Ag2ScGaS4 (I-42m) by r²SCAN => bulk modulus K 65 GPa
VRhCoPd (Pmmm) by MACE-MPA-0 (machine-learned potential) => bulk modulus K 212 GPa
Rb2SCl4Br2 (I4/mmm) by PBEsol => bulk modulus K 14 GPa
Nb6MnTl (Pm-3) by PBEsol => bulk modulus K 190 GPa
Ba2RuN2 (I4/mmm) by r²SCAN (remark: doubtful: differences from other cells or methods may come from unequal k-meshes, smearings or other settings) => bulk modulus K 61 GPa
Tl2CdPbS4 (I-42m) by PBEsol => bulk modulus K 31 GPa
Ba4Se3 (R-3m) by r²SCAN => bulk modulus K 27 GPa
LiZrRhSi (F-43m) by LDA => bulk modulus K 167 GPa
Ti3C2N (Immm) by GFN1-xTB (tight binding) => bulk modulus K 260 GPa
TaAg3 (Fm-3m) by PBEsol => bulk modulus K 162 GPa
V5Al (C2/m), on the lattice of Cr5Al by PET-OMat-S (machine-learned potential) => bulk modulus K 271 GPa
NiGe4 (P3121) by SevenNet-l3i5 (machine-learned potential) => bulk modulus K 85 GPa
W2PtAl3 (R-3m) by MACE-MPA-0 (machine-learned potential) => bulk modulus K 275 GPa
Co4RhNi (P-6m2) by r2SCAN+rVV10 => bulk modulus K 239 GPa
Mg5Sn3 (P4/mmm) by PBEsol => bulk modulus K 46 GPa
rock-salt yttrium mononitride by LDA => bulk modulus K 179 GPa
MgPbSSe (R3m) by PET-OMat-S (machine-learned potential) => bulk modulus K 56 GPa
Ca3Ag2Ga (P4/mmm) by HISS => bulk modulus K 35 GPa
MoIrNi (P21/m) by PBEsol => bulk modulus K 304 GPa
Y3In5 (Cmmm) by PBEsol => bulk modulus K 63 GPa
CsTlCu2Br4 (I222) by r²SCAN => bulk modulus K 10 GPa
MgHf3Ir2NiIn2 (Amm2) by SevenNet-0 (machine-learned potential) (remark: doubtful: it relaxed to a cell whose proportions differ from the given one's by over 8%) => bulk modulus K 112 GPa
Pb2SnS3 (Immm), started as Imm2 by LDA => bulk modulus K 65 GPa
RhSeBr (P3m1) by r2SCAN+rVV10 => bulk modulus K 37 GPa